Simulation summary

| Crystal | Space group | System | Method | Remark | Result |
|---|---|---|---|---|---|
| Li2CaZnSb2 | P-4m2 | - | DFT-PBEsol | without LO-TO splitting | highest zone-center phonon frequency 350 cm⁻¹ |
| Hf3PbO8 | Immm | (001) in-plane biaxial strain of -1% | DFT-PBEsol | - | theoretical smallest direct gap 1.536 eV |